Relaxed structures from a DFT study of interstitial H near the interface of SiO2 on relaxed Si0.25Ge0.75(001)

They can include metastable forms and reference structures, such as a clean host or a free molecule. Learned potentials proposed many of the starting structures, and made any amorphous part.

A periodic cell (Ge70H5O72Si66, net moment 1 μB), relaxed in HSE06:
213
Lattice="11.2212 0 0 0 11.2212 0 0.0683 0.5976 30.4881" pbc="T T T"
O 10.689 5.669 0.027
O 11.144 0.333 0.341
O 5.401 9.318 0.45
O 3.598 11.142 0.437
Ge 6.685 1.188 0.482
Si 4.809 4.831 0.729
Si 6.691 6.392 0.703
Si 0.982 1.499 0.801
Si 9.738 4.601 0.828
Si 10.067 10.41 0.789
Ge 2.118 7.868 1.136
Si 5.894 8.384 1.706
Si 2.773 0.385 1.807
Ge 5.689 2.943 1.917
Ge 8.345 0.217 2.019
Ge 2.977 5.775 1.962
Ge 0.019 8.706 1.998
Ge 11.081 3.087 2.079
Ge 8.354 5.78 2.28
Ge 4.182 1.619 3.32
Ge 4.359 7.276 3.325
Ge 7.065 9.832 3.313
Ge 1.584 10.059 3.318
Ge 1.469 4.405 3.371
Ge 9.725 1.642 3.491
Ge 9.852 7.286 3.455
Ge 7.059 4.208 3.555
Ge 5.598 0.097 4.676
Ge 0.046 0.196 4.745
Si 2.93 8.641 4.729
Si 2.855 3.016 4.773
Ge 0.045 5.804 4.792
Ge 5.646 5.754 4.804
Si 8.483 8.643 4.843
Si 8.457 2.961 4.976
Ge 1.45 1.623 6.149
Ge 1.495 7.249 6.122
Si 4.237 9.989 6.148
Ge 7.01 1.504 6.172
Si 4.215 4.381 6.166
Si 9.872 4.397 6.206
Ge 7.096 7.186 6.17
Si 9.872 10.02 6.163
Ge 2.858 0.17 7.544
Ge 5.606 2.97 7.548
Ge 0.039 8.621 7.549
Ge 5.64 8.61 7.536
Ge 0.043 3.008 7.577
Ge 2.844 5.787 7.55
Ge 8.486 5.782 7.594
Ge 8.471 11.365 7.574
Ge 4.218 1.592 9.008
Ge 9.85 1.591 8.987
Ge 7.063 4.344 8.981
Ge 1.458 4.383 9.002
Ge 4.233 7.212 8.972
Ge 9.856 7.219 9.008
Ge 1.465 9.987 8.997
Ge 7.062 9.969 8.992
Si 2.854 3.009 10.393
Si 8.478 2.98 10.377
Ge 5.618 5.763 10.367
Ge 11.234 5.758 10.403
Si 2.863 8.596 10.386
Si 8.443 8.602 10.386
Ge 0.031 11.387 10.407
Ge 5.646 11.387 10.4
Si 4.242 9.971 11.747
Si 9.813 9.973 11.732
Ge 1.468 1.622 11.788
Ge 7.09 1.609 11.781
Si 9.829 4.339 11.764
Si 4.22 4.379 11.76
Ge 1.463 7.17 11.759
Ge 7.036 7.191 11.757
Ge 5.661 3.063 13.149
Ge 8.426 5.727 13.126
Ge 11.182 8.553 13.081
Ge 2.909 11.393 13.139
Ge 11.244 3.018 13.206
Ge 2.833 5.723 13.2
Ge 5.586 8.577 13.176
Ge 8.489 11.374 13.174
Ge 1.394 9.966 14.41
Ge 9.834 7.088 14.536
Ge 4.339 1.614 14.562
Ge 9.842 1.61 14.625
Ge 4.142 7.195 14.633
Ge 7.086 9.924 14.56
Ge 1.448 4.35 14.717
Ge 7.003 4.467 14.669
Si 8.499 8.52 15.906
Si 2.658 8.602 15.91
Ge 0.084 11.354 15.937
Si 2.883 2.875 16.026
Si 8.427 3.027 15.977
Ge 5.752 11.371 15.972
Ge 11.235 5.819 16.123
Ge 5.57 5.919 16.131
Ge 3.767 10.381 17.015
Si 2.042 0.87 17.107
Si 10.303 9.504 17.065
Si 0.825 7.838 17.241
Si 7.204 1.554 17.315
Si 4.263 4.294 17.364
Si 7.064 7.381 17.42
Ge 9.907 4.205 17.483
H 10.927 3.158 17.958
O 8.407 0.894 18.251
O 7.76 6.274 18.375
Si 5.54 2.666 18.523
O 3.301 5.08 18.481
O 6.485 8.53 18.455
H 3.975 10.027 18.485
O 9.852 9.91 18.597
O 1.856 0.827 18.765
O 1 7.72 18.893
O 4.358 1.615 18.97
Si 8.886 5.497 19.229
Si 8.992 11.062 19.328
O 0.901 5.24 19.639
Si 2.919 1.602 19.707
Si 2.388 4.641 19.744
O 2.278 3.061 19.84
O 9.944 6.599 19.789
O 6.224 3.183 19.895
Si 6.643 9.158 19.941
Si 0.323 6.717 19.968
O 7.69 10.38 20.009
O 9.984 0.567 20.401
O 8.147 4.824 20.513
O 5.198 9.691 20.472
Si 6.7 4.26 20.976
O 5.579 5.421 21.04
O 7.14 8.028 21.006
O 2.989 5.144 21.141
O 3.161 1.011 21.173
O 3.987 7.52 21.294
O 0.67 7.171 21.474
Si 4.227 5.979 21.707
Si 4.421 9.012 21.729
Si 10.547 11.416 21.879
O 10.066 9.898 22.119
O 3.124 9.845 22.184
O 0.927 11.446 22.165
O 6.816 3.483 22.372
Si 2.536 11.351 22.36
Si 6.925 8.022 22.613
O 9.819 1.166 22.93
O 5.542 8.839 22.913
Si 0.506 6.911 23.056
O 6.844 6.508 23.156
O 11.033 5.487 23.349
O 4.201 5.808 23.313
O 8.148 8.682 23.385
Si 9.672 9.143 23.48
O 10.748 7.991 23.726
O 3.061 0.655 23.798
O 1.926 7.001 23.803
Si 6.535 3.038 23.892
O 9.695 3.459 24.036
O 5.143 2.247 24.052
Si 9.262 1.937 24.223
O 7.652 1.953 24.32
Si 10.065 4.93 24.511
Si 3.196 6.291 24.486
Si 7.154 5.923 24.636
O 9.697 10.108 24.738
O 6.566 4.412 24.776
O 8.76 5.848 24.759
Si 4.048 1.381 24.861
O 2.768 5.001 25.339
O 3.932 7.359 25.442
O 9.838 1.292 25.595
O 3.162 2.428 25.702
O 6.524 6.97 25.712
O 10.834 4.829 25.913
Si 10.236 10.984 25.941
O 4.731 11.571 25.925
O 0.622 10.832 26.08
Si 3.163 3.869 26.407
Si 5.189 7.577 26.437
O 5.215 9.148 26.851
O 4.58 4.189 27.11
Si 4.5 10.572 27.196
O 9.569 10.421 27.307
O 2.895 10.407 27.357
Si 10.576 4.912 27.489
Si 1.419 11.013 27.482
O 2.09 3.844 27.586
O 1.344 1.352 27.844
O 9.082 5.449 27.833
O 5.012 6.703 27.787
O 0.381 6.025 28.044
O 10.865 3.458 28.17
Si 5.168 5.158 28.253
Si 1.137 2.843 28.39
O 6.704 4.69 28.454
Si 10.258 9.782 28.625
O 0.612 10.189 28.616
O 5.03 11.159 28.631
O 10.222 8.174 28.72
Si 8.02 5.397 29.05
Si 0.091 7.075 29.227
H 1.368 7.707 29.535
H 7.463 2.341 29.739
O 4.419 5.024 29.678
O 7.524 6.822 29.697
O 1.556 2.86 29.94
O 9.497 10.399 29.902
O 8.755 4.536 30.226
H 2.757 9.047 30.321
Si 5.109 11.349 30.266

A periodic cell (Ge70H5O72Si66, charge -1), relaxed in HSE06:
213
Lattice="11.2212 0 0 0 11.2212 0 0.0683 0.5976 30.4881" pbc="T T T"
O 10.663 5.651 0.005
O 11.149 0.338 0.351
O 5.456 9.336 0.427
O 3.624 11.169 0.425
Ge 6.711 1.199 0.494
Si 6.675 6.39 0.718
Si 0.992 1.495 0.818
Si 9.729 4.597 0.837
Si 4.78 4.843 0.765
Si 10.102 10.382 0.816
Ge 2.484 8.187 1.123
Si 5.877 8.388 1.707
Si 2.785 0.366 1.81
Ge 5.699 2.953 1.92
Ge 2.934 5.868 1.888
Ge 0.134 8.652 1.89
Ge 8.367 0.208 2.023
Ge 11.094 3.095 2.093
Ge 8.359 5.798 2.291
Ge 4.189 1.621 3.314
Ge 1.505 4.444 3.337
Ge 4.364 7.247 3.32
Ge 7.067 9.833 3.31
Ge 1.567 10.055 3.3
Ge 9.895 7.33 3.403
Ge 9.734 1.643 3.499
Ge 7.068 4.216 3.564
Ge 5.601 0.098 4.673
Ge 0.044 0.184 4.746
Si 2.94 8.645 4.701
Si 2.856 3.027 4.757
Ge 5.65 5.748 4.815
Ge 0.048 5.815 4.761
Si 8.5 8.638 4.825
Si 8.466 2.966 4.978
Ge 1.45 1.628 6.134
Ge 1.5 7.256 6.101
Si 4.237 9.985 6.138
Ge 7.013 1.507 6.168
Si 4.221 4.373 6.168
Si 9.886 4.409 6.194
Ge 7.112 7.182 6.161
Si 9.865 10.023 6.164
Ge 2.859 0.173 7.531
Ge 2.844 5.79 7.537
Ge 0.043 8.621 7.538
Ge 5.648 8.609 7.523
Ge 0.051 3.015 7.567
Ge 5.607 2.964 7.55
Ge 8.498 5.785 7.591
Ge 8.466 11.364 7.575
Ge 4.218 1.586 9.007
Ge 9.854 1.596 8.977
Ge 7.069 4.346 8.973
Ge 1.462 4.388 8.997
Ge 4.236 7.213 8.96
Ge 9.863 7.221 9.006
Ge 1.468 9.989 8.987
Ge 7.058 9.969 8.991
Si 2.857 3.01 10.389
Si 8.481 2.981 10.373
Ge 5.619 5.764 10.359
Ge 11.238 5.759 10.402
Si 2.866 8.597 10.38
Si 8.445 8.604 10.383
Ge 0.032 11.389 10.398
Ge 5.642 11.382 10.402
Si 4.241 9.969 11.749
Si 9.815 9.976 11.729
Ge 1.469 1.623 11.783
Ge 7.091 1.609 11.776
Si 9.831 4.34 11.762
Si 4.223 4.381 11.756
Ge 1.466 7.172 11.757
Ge 7.036 7.191 11.753
Ge 5.662 3.063 13.145
Ge 8.426 5.727 13.125
Ge 11.184 8.555 13.079
Ge 2.906 11.392 13.139
Ge 11.244 3.017 13.205
Ge 2.835 5.724 13.198
Ge 5.587 8.575 13.177
Ge 8.489 11.375 13.172
Ge 1.392 9.966 14.412
Ge 9.834 7.09 14.536
Ge 4.338 1.616 14.559
Ge 9.842 1.61 14.625
Ge 4.142 7.195 14.634
Ge 7.086 9.925 14.56
Ge 1.448 4.35 14.715
Ge 7.003 4.466 14.668
Si 8.498 8.52 15.909
Si 2.655 8.6 15.915
Ge 0.082 11.354 15.941
Si 2.881 2.875 16.026
Si 8.425 3.025 15.979
Ge 5.75 11.371 15.972
Ge 11.235 5.82 16.123
Ge 5.569 5.918 16.132
Ge 3.767 10.378 17.017
Si 2.042 0.868 17.108
Si 10.303 9.503 17.068
Si 0.823 7.836 17.248
Si 7.202 1.552 17.316
Si 4.261 4.293 17.363
Si 7.062 7.379 17.422
Ge 9.905 4.206 17.482
H 10.925 3.161 17.966
O 8.401 0.893 18.26
O 7.757 6.275 18.383
Si 5.538 2.666 18.523
O 3.301 5.078 18.486
O 6.482 8.526 18.463
H 3.974 10.03 18.489
O 9.848 9.907 18.602
O 1.856 0.827 18.769
O 0.996 7.717 18.903
O 4.359 1.613 18.977
Si 8.883 5.494 19.23
Si 8.989 11.059 19.332
O 0.9 5.236 19.646
Si 2.92 1.6 19.71
Si 2.388 4.639 19.748
O 9.941 6.593 19.797
O 2.281 3.059 19.85
O 6.218 3.185 19.897
Si 6.64 9.154 19.947
Si 0.319 6.712 19.976
O 7.688 10.376 20.017
O 9.981 0.562 20.407
O 8.143 4.822 20.516
O 5.196 9.689 20.48
Si 6.695 4.26 20.979
O 5.576 5.422 21.045
O 7.136 8.026 21.015
O 2.986 5.146 21.145
O 3.159 1.007 21.177
O 3.985 7.52 21.306
O 0.663 7.163 21.484
Si 4.224 5.979 21.716
Si 4.419 9.012 21.739
Si 10.544 11.414 21.886
O 10.067 9.895 22.129
O 3.122 9.845 22.191
O 0.925 11.447 22.167
O 6.809 3.482 22.375
Si 2.534 11.353 22.367
Si 6.923 8.021 22.622
O 9.813 1.165 22.933
O 5.542 8.843 22.92
Si 0.501 6.905 23.069
O 6.836 6.508 23.164
O 4.197 5.803 23.32
O 11.025 5.484 23.364
O 8.149 8.68 23.391
Si 9.671 9.143 23.493
O 10.748 7.992 23.736
O 3.056 0.659 23.803
O 1.925 6.993 23.808
Si 6.526 3.038 23.895
O 9.671 3.46 24.024
O 5.133 2.252 24.052
Si 9.251 1.936 24.226
O 7.64 1.945 24.318
Si 10.052 4.923 24.522
Si 3.192 6.283 24.498
Si 7.146 5.923 24.648
O 9.691 10.113 24.745
O 6.562 4.41 24.779
O 8.752 5.851 24.761
Si 4.045 1.381 24.871
O 2.761 4.989 25.34
O 3.926 7.352 25.451
O 9.828 1.295 25.596
O 3.161 2.425 25.715
O 6.514 6.971 25.717
O 10.809 4.798 25.923
O 4.739 11.567 25.919
Si 10.229 10.988 25.955
O 0.617 10.842 26.077
Si 3.153 3.866 26.424
Si 5.179 7.574 26.454
O 5.204 9.147 26.853
O 4.566 4.192 27.125
Si 4.499 10.578 27.204
O 2.892 10.426 27.343
O 9.561 10.428 27.316
Si 10.555 4.907 27.504
Si 1.412 11.018 27.486
O 2.07 3.844 27.589
O 1.33 1.356 27.844
O 9.056 5.431 27.836
O 5.005 6.697 27.796
O 0.353 6.034 28.026
O 10.852 3.456 28.187
Si 5.157 5.153 28.28
Si 1.124 2.843 28.408
O 6.692 4.678 28.458
Si 10.249 9.783 28.64
O 0.605 10.186 28.607
O 5.041 11.175 28.622
O 10.2 8.175 28.715
Si 8.005 5.386 29.068
Si 0.084 7.081 29.228
H 1.352 7.706 29.527
H 7.487 2.347 29.749
O 4.414 5.02 29.699
O 7.507 6.81 29.705
O 1.558 2.86 29.948
O 9.502 10.414 29.913
H 2.722 8.821 30.057
O 8.74 4.524 30.239
Si 5.136 11.367 30.264

A periodic cell (Ge140H9O144Si132, charge +1), relaxed in HSE06:
425
Lattice="11.2212 11.2212 0 -11.2212 11.2212 0 0.0683 0.5976 30.4881" pbc="T T T"
O -0.663 5.583 0.093
O -0.513 16.881 0.137
H -8.475 8.546 0.237
O -0.068 0.309 0.356
O -0.079 11.544 0.357
Ge 1.665 7.42 0.466
O -5.829 9.304 0.461
O 5.392 9.295 0.455
O -7.62 11.12 0.451
O 3.592 11.112 0.451
Ge -4.528 12.404 0.495
Ge 6.673 12.396 0.487
Si 4.789 4.823 0.719
Si -4.513 6.392 0.738
Si 4.843 16.04 0.722
Si -4.534 17.602 0.718
Si 0.982 1.488 0.805
Si -1.129 10.372 0.812
Si 10.061 10.414 0.819
Si 0.984 12.704 0.795
Si -1.581 4.505 0.884
Si -1.5 15.781 0.89
Ge 1.815 18.786 0.967
Si -5.312 8.385 1.718
Si 5.887 8.369 1.716
Si -8.443 11.61 1.812
Si 2.766 11.593 1.813
Ge 2.901 5.821 1.865
Ge 0.104 8.643 1.949
Ge 5.68 14.146 1.938
Ge -5.545 14.159 1.922
Ge -2.866 11.415 2.021
Ge 8.328 11.432 2.04
Ge 2.98 16.928 1.986
Ge -0.157 3.048 2.095
Ge -0.139 14.268 2.099
Ge -0.022 19.921 2.07
Ge -2.888 5.757 2.331
Ge -2.892 16.98 2.305
Ge 1.465 4.409 3.33
Ge -6.884 7.294 3.317
Ge 4.291 7.275 3.273
Ge -4.148 9.828 3.325
Ge 7.057 9.815 3.321
Ge 1.586 10.024 3.305
Ge -9.617 10.055 3.337
Ge -7.043 12.838 3.33
Ge 4.166 12.827 3.329
Ge -1.349 7.285 3.425
Ge 1.45 15.587 3.4
Ge -1.509 1.621 3.509
Ge -1.507 12.836 3.502
Ge -1.405 18.474 3.495
Ge -4.19 15.413 3.569
Ge 7.029 15.415 3.582
Si 2.916 8.629 4.747
Ge -5.622 11.314 4.683
Ge 5.594 11.311 4.685
Ge 0.047 11.369 4.73
Ge 0.031 0.161 4.755
Si 2.833 3.014 4.76
Ge -5.625 5.745 4.808
Ge 0.039 5.79 4.775
Ge 5.581 5.759 4.766
Si -8.304 8.628 4.769
Si -2.733 8.616 4.835
Si 2.844 14.206 4.798
Ge 0.036 17.005 4.813
Si 8.452 8.627 4.868
Si -2.777 2.947 4.997
Si -2.777 14.166 4.986
Ge 1.446 1.605 6.142
Ge 1.48 7.228 6.124
Ge 1.48 18.451 6.146
Si -1.352 4.389 6.201
Si 4.19 4.376 6.157
Ge -4.144 7.175 6.16
Ge 7.046 7.165 6.164
Si -6.979 9.987 6.158
Si -1.351 9.993 6.161
Si 4.234 9.978 6.152
Si 9.862 9.991 6.177
Ge -4.218 12.713 6.189
Ge 7 12.71 6.19
Ge 1.436 12.802 6.153
Si -1.363 15.597 6.216
Si 4.187 15.591 6.183
Ge -5.584 8.601 7.546
Ge -5.627 14.193 7.548
Ge 0.032 2.991 7.575
Ge -2.749 5.764 7.589
Ge 2.834 5.776 7.559
Ge 0.033 8.604 7.559
Ge 5.624 8.601 7.551
Ge -2.746 11.348 7.578
Ge -8.367 11.383 7.553
Ge 2.855 11.371 7.559
Ge 8.47 11.352 7.587
Ge 0.032 14.203 7.582
Ge 5.598 14.187 7.561
Ge -2.761 16.986 7.59
Ge 2.832 16.994 7.577
Ge 0.028 19.827 7.573
Ge -1.377 1.584 8.996
Ge 1.451 4.365 9.002
Ge -6.992 7.204 8.981
Ge -1.382 7.207 9.008
Ge 4.22 7.201 8.982
Ge -9.76 9.979 9.007
Ge -4.156 9.957 8.997
Ge 1.459 9.969 9.008
Ge 7.059 9.953 8.999
Ge -7.011 12.813 9.011
Ge -1.38 12.799 8.999
Ge 4.207 12.806 9.016
Ge -4.168 15.553 8.991
Ge 1.444 15.581 9.01
Ge 7.06 15.555 8.991
Ge -1.39 18.423 9.012
Ge 0.005 5.746 10.402
Si -2.784 8.59 10.401
Si 2.856 8.582 10.403
Ge -5.573 11.386 10.399
Ge 0.031 11.379 10.417
Ge 5.647 11.383 10.404
Si -8.375 14.221 10.407
Si -2.75 14.189 10.393
Si 2.846 14.217 10.411
Si 8.474 14.191 10.394
Ge -5.608 16.98 10.379
Ge 0 16.966 10.406
Ge 5.617 16.979 10.379
Si -2.788 19.812 10.404
Si 2.859 19.808 10.399
Ge 0.03 22.605 10.417
Si -6.975 9.968 11.746
Si -1.409 9.966 11.739
Si 4.244 9.965 11.749
Si -1.41 21.189 11.737
Si -1.392 4.333 11.773
Ge -4.189 7.183 11.774
Ge 1.456 7.154 11.767
Ge -9.759 12.838 11.803
Ge -4.136 12.82 11.796
Ge 1.461 12.834 11.805
Ge 7.086 12.82 11.796
Si -7.004 15.595 11.767
Si -1.397 15.553 11.776
Si 4.218 15.594 11.766
Ge -4.193 18.404 11.776
Ge 1.456 18.378 11.763
Ge -2.793 5.722 13.143
Ge -0.039 8.547 13.089
Ge -8.307 11.388 13.144
Ge 2.914 11.385 13.148
Ge -2.796 16.944 13.145
Ge -0.038 19.77 13.087
Ge 0.02 3.015 13.224
Ge 2.832 5.715 13.213
Ge -5.636 8.578 13.188
Ge 5.584 8.578 13.192
Ge -2.73 11.364 13.187
Ge 8.492 11.365 13.188
Ge 0.019 14.234 13.224
Ge -5.564 14.281 13.163
Ge 5.658 14.28 13.163
Ge 2.831 16.937 13.21
Ge 1.4 9.959 14.414
Ge 1.4 21.184 14.411
Ge -1.383 7.087 14.547
Ge -1.384 18.312 14.546
Ge 4.134 7.199 14.64
Ge -4.13 9.915 14.574
Ge 7.091 9.917 14.576
Ge -6.879 12.827 14.574
Ge -1.378 12.821 14.64
Ge 4.342 12.827 14.575
Ge 9.844 12.823 14.639
Ge 4.135 18.421 14.636
Ge 1.452 4.343 14.731
Ge 1.451 15.565 14.729
Ge -4.219 15.682 14.684
Ge 7.003 15.683 14.682
Si -2.714 8.517 15.926
Si 2.656 8.605 15.926
Ge 0.096 11.344 15.943
Si -2.713 19.742 15.929
Si 2.657 19.828 15.921
Ge 0.098 22.568 15.942
Ge -5.462 11.364 15.986
Ge 5.76 11.367 15.989
Si -8.325 14.095 16.04
Si 2.895 14.095 16.039
Si -2.792 14.242 15.992
Si 8.429 14.243 15.991
Ge 0.013 5.815 16.133
Ge 5.567 5.926 16.141
Ge 0.011 17.038 16.131
Ge 5.567 17.148 16.138
Ge -7.448 10.38 17.028
Ge 3.773 10.381 17.029
Si -0.91 9.508 17.088
Si -9.168 12.091 17.117
Si 2.051 12.09 17.116
Si -0.91 20.736 17.092
Si 0.822 19.058 17.247
Si 0.823 7.833 17.255
Si -4.01 12.772 17.333
Si 7.211 12.777 17.337
Si -4.157 7.382 17.429
Si 7.063 7.384 17.43
Si -6.949 15.52 17.379
Si 4.271 15.521 17.377
Ge -1.309 4.202 17.491
Ge -1.311 15.426 17.492
H -0.288 3.158 17.967
H -0.288 14.383 17.969
O -2.808 12.128 18.279
O 8.415 12.137 18.284
O -3.466 6.267 18.378
O -3.468 17.492 18.381
O 3.302 5.074 18.495
O -4.724 8.537 18.462
O 6.496 8.541 18.461
H -7.247 10.024 18.498
H 3.973 10.027 18.499
Si -5.674 13.89 18.534
Si 5.544 13.892 18.536
O 3.303 16.3 18.493
O -1.345 9.936 18.619
O -1.338 21.171 18.624
O -9.361 12.047 18.774
O 1.858 12.045 18.773
O 1.009 7.713 18.904
O 1.012 18.938 18.895
O -6.863 12.841 18.966
O 4.355 12.84 18.962
Si -2.332 5.497 19.228
Si -2.333 16.722 19.23
Si -2.215 11.078 19.356
Si 9.007 11.087 19.362
O 0.902 5.232 19.65
O 0.905 16.458 19.65
Si -8.295 12.821 19.715
Si 2.923 12.821 19.712
Si 2.389 4.635 19.759
O -1.274 6.6 19.787
Si 2.39 15.857 19.756
O -1.272 17.826 19.783
O 2.281 3.055 19.861
Si -4.562 9.159 19.95
Si 6.657 9.164 19.949
O 2.278 14.277 19.851
O -4.992 14.396 19.91
O 6.214 14.396 19.92
Si 0.326 6.71 19.975
O -3.512 10.377 20.028
O 7.708 10.382 20.027
Si 0.328 17.937 19.966
O -1.237 11.815 20.437
O -3.067 4.816 20.509
O -6.006 9.693 20.483
O 5.213 9.696 20.482
O 9.975 11.828 20.45
O -3.066 16.046 20.515
O -4.07 8.017 21.005
O 7.151 8.025 21.005
Si -4.509 15.479 20.983
Si 6.711 15.48 20.986
O -5.635 16.635 21.049
O 5.593 16.644 21.053
O 2.992 5.143 21.154
O -8.036 12.223 21.176
O 3.181 12.228 21.174
O 2.998 16.357 21.152
O 3.994 7.518 21.284
O 3.989 18.739 21.28
O 0.671 7.159 21.483
O 0.677 18.397 21.471
Si 4.234 5.98 21.709
Si -6.789 9.003 21.73
Si 4.429 9.007 21.73
Si 4.234 17.203 21.706
Si -0.655 11.444 21.911
Si 10.564 11.466 21.924
O -1.143 9.927 22.142
O -8.083 9.838 22.192
O 3.135 9.841 22.189
O -10.27 11.452 22.172
O 0.95 11.458 22.177
O -1.165 21.179 22.167
Si -8.663 11.347 22.364
Si 2.558 11.352 22.365
O -4.37 14.705 22.381
O 6.853 14.713 22.386
Si -4.281 8.009 22.612
Si 6.934 8.014 22.611
O -5.672 8.811 22.915
O 5.547 8.82 22.916
O -1.348 12.421 22.985
O 9.909 12.468 23.001
Si 0.508 18.135 23.049
Si 0.514 6.911 23.067
O -4.333 6.498 23.166
O -4.348 17.719 23.153
O 4.217 5.823 23.317
O -0.199 16.713 23.339
O 4.215 17.05 23.315
O -0.192 5.496 23.383
O -3.064 8.688 23.377
O 8.151 8.683 23.385
Si -1.543 9.147 23.485
Si -1.552 20.37 23.493
O -0.461 8 23.727
O -0.468 19.22 23.714
O 1.935 7 23.812
O -8.135 11.87 23.803
O 3.096 11.877 23.8
O 1.923 18.215 23.807
Si -4.656 14.261 23.898
Si 6.575 14.271 23.905
O -6.037 13.45 24.05
O 5.203 13.446 24.06
O -1.412 14.668 24.214
O -1.37 3.47 24.317
O -3.521 13.206 24.344
Si -1.911 13.158 24.296
O 7.727 13.231 24.345
Si 9.336 13.188 24.321
Si 3.21 6.298 24.491
Si 3.206 17.527 24.485
Si -1.088 5.002 24.63
Si -1.112 16.188 24.557
Si -4.056 17.141 24.638
Si -4.05 5.927 24.656
O -2.451 5.846 24.828
O -1.532 10.09 24.759
O -4.652 15.636 24.779
O 6.57 15.643 24.789
O -2.453 17.055 24.788
O -1.537 21.291 24.785
Si -7.144 12.6 24.857
Si 4.086 12.6 24.86
O 2.8 5.004 25.349
O 2.801 16.237 25.351
O 3.928 18.61 25.437
O 3.941 7.368 25.452
O -4.7 6.981 25.715
O -1.39 12.466 25.667
O 9.839 12.462 25.679
O -8.026 13.653 25.695
O 3.203 13.661 25.69
O -4.684 18.195 25.708
O -6.471 11.575 25.936
O 4.754 11.571 25.937
O -0.296 16.249 25.943
O -0.264 5.129 26.005
Si -0.983 10.934 25.975
Si 10.239 10.934 25.983
O 0.628 10.796 26.099
O 0.627 22.001 26.116
Si 3.219 3.87 26.403
Si -6.035 7.594 26.431
Si 5.204 7.58 26.437
Si 3.211 15.095 26.402
O 5.236 9.148 26.861
O -6.002 9.158 26.863
O -6.571 15.408 27.082
O 4.631 15.41 27.1
Si -6.705 10.585 27.208
Si 4.516 10.569 27.2
O -1.629 10.331 27.334
O -8.311 10.434 27.391
O 2.912 10.403 27.36
O 9.582 10.36 27.351
Si -9.792 11.024 27.503
Si 1.438 11.011 27.486
Si -0.558 16.199 27.515
O 2.181 3.834 27.614
Si -0.503 5.072 27.588
O 2.15 15.066 27.597
O 5.039 6.703 27.79
O -9.91 12.589 27.831
O 1.368 12.58 27.817
O 4.992 17.94 27.782
O -2.006 5.573 27.946
O -2.033 16.764 27.898
O -0.309 14.713 28.123
O -0.283 3.556 28.158
Si -5.994 16.376 28.229
Si 5.223 16.398 28.222
O 0.496 17.257 28.172
O 0.565 6.094 28.263
Si 1.172 2.866 28.387
Si 1.171 14.066 28.371
O -4.441 15.941 28.406
O 6.781 15.991 28.357
O -6.17 11.165 28.645
O 5.038 11.153 28.642
Si -0.921 9.763 28.669
O 0.643 10.219 28.652
Si -0.93 21.007 28.674
O 0.642 21.421 28.664
O -0.889 8.165 28.84
O -0.931 19.395 28.812
Si -3.158 5.439 29.065
Si -3.154 16.644 29.06
Si 0.076 18.263 29.335
Si 0.164 7.09 29.478
O -3.685 6.841 29.737
H -3.765 13.565 29.747
H 7.441 13.553 29.741
O -6.733 16.205 29.656
O 4.506 16.229 29.665
O -3.67 18.05 29.726
H 1.394 18.923 29.716
O 1.565 2.841 29.947
O -1.715 10.398 29.918
O 9.503 10.381 29.941
O 1.546 14.074 29.934
O -2.44 15.755 30.231
O -2.562 4.488 30.255
Si -6.101 11.344 30.278
Si 5.104 11.328 30.274
H 2.743 9.031 30.419
